Computed values

When Mg$_7$FeV$_6$O$_{14}$ (magnesium iron vanadium oxide) [P$\bar{1}$] is calculated with r2SCAN+U, the formation energy is -2.54 eV per atom.

We ran r2SCAN+rVV10 on YRhOsS$_5$ (yttrium rhodium osmium sulfide) [P2] (no spin) and found that its formation energy is -0.99 eV per atom.

We ran r2SCAN on C15 LaPt$_2$ [Fd$\bar{3}$m] and found that its formation energy is -1.16 eV per atom.

When Rb$_3$S$_2$Se [Pbam] is calculated with r2SCAN+rVV10, the formation energy is -1.11 eV per atom.

When Zn2Ga3MoO8 [P4322] is calculated with r2SCAN, the formation energy is -1.94 eV per atom.

We ran r2SCAN+U on Ag3NiNbO5 [P-1] and found that its formation energy is -1.40 eV per atom.

When BaMgMoO$_5$ (barium magnesium molybdenum oxide) [P$\bar{1}$] is calculated with r2SCAN, the formation energy is -2.75 eV per atom.

When Mg$_3$N$_2$ (magnesium nitride) [Pn$\bar{3}$m] (no spin) is calculated with r2SCAN, the formation energy is -0.49 eV per atom. As measured, Mg3N2 (cubic, Ia-3) has a formation enthalpy of -461.5 kJ/mol (298 K).

When TiTcO$_4$ (titanium technetium oxide) [I$\bar{4}$m2] is calculated with r2SCAN+U, the formation energy is -2.44 eV per atom.

When Hg$_2$PoS [I$\bar{4}$2d] is calculated with r2SCAN+rVV10, the formation energy is -0.09 eV per atom.

We ran r2SCAN on Fe$_3$Ge$_2$Te$_6$ [P$\bar{3}$1c] and found that its formation energy is 0.01 eV per atom.

We ran r2SCAN+U on Co$_2$VO$_5$ (cobalt vanadium oxide) [C2/c] and found that its formation energy is -1.68 eV per atom.

When SrCuSb2O5 [P4/mbm] is calculated with r2SCAN, the formation energy is -1.52 eV per atom.

We ran r2SCAN on CoSnO$_3$ (cobalt tin oxide) [R3c] and found that its formation energy is -1.53 eV per atom.

We ran r2SCAN on GaHfN$_2$ (gallium hafnium nitride) [P3m1] and found that its formation energy is -1.25 eV per atom.

When Co$_3$RhSi$_2$ (cobalt rhodium silicide) [P2$_1$/m] is calculated with r2SCAN, the formation energy is -0.40 eV per atom.

We ran r2SCAN+rVV10 on C$_2$N$_2$RuS$_2$ [C2/m] and found that its formation energy is 0.11 eV per atom.

We ran r2SCAN+U+rVV10 on VMoF8 [P21/c] and found that its formation energy is -2.84 eV per atom.

When Li2AgVO4 [Pmn21] is calculated with HSEsol, the formation energy is -2.03 eV per atom.

We ran r2SCAN+U+rVV10 on Ti$_2$SnO$_4$ (titanium tin oxide) [Pmma] and found that its formation energy is -2.77 eV per atom.

When InO$_6$SbZr [P$\bar{3}$1c] is calculated with r2SCAN+rVV10, the formation energy is -2.38 eV per atom.

We ran r2SCAN on GaGeN$_3$Zn [Cc] and found that its formation energy is -0.43 eV per atom.

We ran PBEsol on FeNiSi (iron nickel silicide) [Pnma] and found that its formation energy is -0.44 eV per atom.

When Sc5Si2 [C2/m] is calculated with r2SCAN, the formation energy is -0.46 eV per atom.